Simulation summary

According to rev-vdW-DF2, the reaction Ti(NH2)CpCl2* → TiCp(NH)Cl2* + H* on N/Ti-terminated TiN(100) (remark: this method puts whole depositions too far uphill) has a reaction energy for separately adsorbed reactants and products of 0.98 eV.
At the rev-vdW-DF2//r²SCAN+rVV10 level, the reaction MoOCl4 → MoOCl4* (with its Mo=O added across a bond of the surface's Si, which opens) on amorphous SiO2 with Si-bound CH3 groups at an areal density of 4.1 nm⁻² (A = 1.45 nm² per cell) (remark: not checked against measurements; may include the release of crowding strain; one patch of a glass that a learned potential made; the slab may have a lower form) shows a reaction energy from the separated reactants to the adsorbed products of 0.45 eV.
According to r²SCAN+rVV10//rev-vdW-DF2, the elementary step HI* + O* → OH* + I* on NiSi(111) with mixed Ni/Si termination (remark: not checked against measurements) has a reaction energy for separately adsorbed reactants and products of -1.56 eV.
According to rev-vdW-DF2, the surface reaction CH2C(CH2)NH2* → CH2C(CH2)NH* + H* on the Ni-terminated δ-Ni2Si(100) surface (axes b < a < c) (remark: not checked against measurements) has a reaction energy for separately adsorbed reactants and products of 0.51 eV.
At the RPBE//r²SCAN+rVV10 level, the etch step *MoO2 + *Cl → MoO2Cl(g) (the Mo is an adatom, and takes Cl from the terrace) on Mo(110) with 5.4×10¹⁴ Cl/cm² on its terrace (surface area of 1.12 nm² per cell) (remark: not checked against measurements; the initial surface has a lower form; the product is barely a minimum) shows a reaction energy to the adsorbed products, before desorption of 0.19 eV.
At the rev-vdW-DF2 level, the reaction Ti(CH3CH(CH2)CH3)Br3* → Ti(CH3C(CH2)CH3)Br3* + H* on Al-terminated γ-TiAl(110) (remark: this method puts whole depositions too far uphill) shows a reaction energy for separately adsorbed reactants and products of 0.15 eV.
According to optB88-vdW//rev-vdW-DF2, the reaction cyclo[CH(O)CHCHCHCHCHCHCH]* → cyclo[C(O)CHCHCHCHCHCHCH]* + H* on Cu(111) (remark: not checked against measurements) has a reaction energy for separately adsorbed reactants and products of -0.47 eV.
According to optB88-vdW//rev-vdW-DF2, conversion of the ring species cyclo[CH(O)CHCHCHCHCH]* to cyclo[CCHCH(O)CHCHCH]* with release of H* onto Ir(111) (remark: not checked against measurements) has a reaction energy for separately adsorbed reactants and products of 0.60 eV.
At the optB88-vdW//rev-vdW-DF2 level, F* + Si3H8* → HF* + SiH3SiH2SiH2* on Si-terminated tetragonal MoSi2(112) (remark: not checked against measurements) shows a reaction energy for separately adsorbed reactants and products of 0.91 eV.
At the rev-vdW-DF2 level, the dissociation of adsorbed HCOOH into adsorbed CHOH and O on Ru(0001) at an EtCp precoverage of 1.3 nm⁻² (in-plane cell area 1.59 nm²) (remark: not checked against measurements; an adsorbed state may be short-lived) shows a reaction energy for separately adsorbed reactants and products of -0.62 eV.
According to rev-vdW-DF2, the reaction Rh(EtCp)(CO)2* + O* → Rh(CO)2* + cyclo[C(CH2CH3)(O)CHCHCHCH]* on Rh(111) (remark: this method puts whole depositions too far uphill) has a reaction energy for separately adsorbed reactants and products of 0.28 eV.
At the r²SCAN on r²SCAN+rVV10 geometries level, the reaction Si-O + H2O → Si-OH + H-O of one molecule with one Si-O bond in non-crystalline SiOCN with 11 atom % H (represented by Si40O40N18C10H14) (averaged over 3 representative bonds) (remark: the same calculation in r2SCAN+rVV10 missed its lab check on reaction energies; the glass is a bond-switching model; at some sites the attacked bond doesn't fully break) shows an overall reaction energy from the free gas molecule and guest-free glass to the product (negative if downhill) of 1.15 eV.
At the RPBE//rev-vdW-DF2 level, acac loss from adsorbed NiO(acac), giving NiO* + acac*, on Ni(111) (acac: acetylacetonate) (remark: this method puts whole depositions too far uphill) shows a reaction energy for separately adsorbed reactants and products of 0.80 eV.
At the optB88-vdW//r²SCAN+rVV10 level, the reaction O-H* + HfCp2Me2 → O-Hf(C5H5)2Me* + CH4 (HfCp2Me2 = bis(cyclopentadienyl)dimethylhafnium) at a full inhibitor layer of acetylacetone (enol) (bound by Hacac + OH* → C5H7O2* + H2O; 3.3 per nm²), less one molecule per cell, on amorphous HfO2 with 6.7 OH per nm² (1.19 nm² cell) (remark: not checked against measurements; one patch of a glass that a learned potential made; the separated products may be too high) shows a ΔE_rxn (separated reactants → separated products) of -0.33 eV.
At the rev-vdW-DF2 level, the reaction Al(iPr-amd)(CH3)2* → Al(CH3)2* + iPr-amd* on Al-terminated θ-CuAl2(001) (iPr-amd: N,N'-diisopropylacetamidinate) (remark: this method puts whole depositions too far uphill) shows a reaction energy for separately adsorbed reactants and products of -0.14 eV.
At the r²SCAN+rVV10//rev-vdW-DF2 level, Br atom transfer from adsorbed AlBrI2 to the Al-terminated Al3Ta(110) surface, leaving AlI2* (remark: this method puts whole depositions too far uphill) shows a reaction energy for separately adsorbed reactants and products of 0.37 eV.
At the r²SCAN+rVV10//rev-vdW-DF2 level, the reaction SiCl2I2* → SiCl2I* + I* on Si-terminated ZrSi2(021) (axes c < a < b) (remark: not checked against measurements) shows a reaction energy for separately adsorbed reactants and products of -2.05 eV.
At the rev-vdW-DF2 level, the reaction SiF* + H* → HF* + Si* on Si/Ti-terminated C54-TiSi2(131) (axes a < b < c) (remark: not checked against measurements) shows a reaction energy for separately adsorbed reactants and products of 0.55 eV.
At the optB88-vdW//rev-vdW-DF2 level, the elementary step Al(N(CH3)2)2* + RhCl3* → Al(N(CH3)2)2Cl* + RhCl2* on RhAl(110) with mixed Al/Rh termination (remark: this method puts whole depositions too far uphill) shows a reaction energy for separately adsorbed reactants and products of -1.23 eV.
According to r²SCAN+rVV10//rev-vdW-DF2, the elementary step Ta(NH)Cl* → Ta(HCl)N* on the N termination of ε-TaN(10-11) (remark: this method puts whole depositions too far uphill) has a reaction energy for separately adsorbed reactants and products of 2.54 eV.
At the r²SCAN+rVV10//rev-vdW-DF2 level, the reaction HMe-amd* → Me-amd* + H* on Al/Ir-terminated IrAl(110) (HMe-amd: N,N'-dimethylacetamidine, Me-amd: N,N'-dimethylacetamidinate) (remark: not checked against measurements) shows a reaction energy for separately adsorbed reactants and products of -0.62 eV.
At the RPBE//rev-vdW-DF2 level, Ni(CH3N(CH2)CH2CH2N(CH3)CH3)* → Ni* + CH3N(CH2)CH2CH2N(CH3)CH3* on NiAl(110) (mixed Al/Ni termination) (remark: this method puts whole depositions too far uphill) shows a reaction energy for separately adsorbed reactants and products of 0.77 eV.
According to r²SCAN+rVV10//rev-vdW-DF2, the reaction SiF3* → SiF2* + F* on Si-terminated Mo5Si3(110) (remark: not checked against measurements) has a reaction energy for separately adsorbed reactants and products of 0.30 eV.
According to rev-vdW-DF2//r²SCAN+rVV10, the reaction SiH2CH3* → SiH* + CH4(g) (elimination from an adsorbed fragment; the group's CH3 leaves with one of its own H atoms) at the two atoms of one dimer (Ge-SiH2CH3 and Ge-H) on Si(001)-(2×1):H surface, apart from the reacting sites (A = 2.36 nm² per surface cell) (remark: not checked against measurements) has a ΔE_rxn (separated products) of 1.58 eV, a reaction energy to the adsorbed products, before desorption of 1.47 eV and a desorption energy of the gas-phase product of 0.11 eV.